[HSE06 on r2SCAN geometries] InGaZnO4 (amorphous, low density, 4.75 g/cm³), In atom (neighbours O at 2.09, 2.09, 2.10 and 2.24 Å; nearest metal Ga at 3.09 Å; 1.73 Å from the defect) at an O vacancy (charge +1; the missing O was bonded to 1 In and 2 Ga; nearest metals In at 1.7 Å, Ga at 1.8 Å, Ga at 2.3 Å, Ga at 3.2 Å and Ga at 3.6 Å) (remark: not checked against measurements; a learned potential made the glass; this method's Ga and In couplings were 30 to 70% too small in two measured radicals; the isotropic part lacks core polarization; this form is never the stable one in HSE06): isotropic ¹¹⁵In hyperfine coupling = 1819 MHz, principal ¹¹⁵In hyperfine value (smallest in size) = 1765 MHz, principal ¹¹⁵In hyperfine value (middle in size) = 1768 MHz, principal ¹¹⁵In hyperfine value (largest in size) = 1925 MHz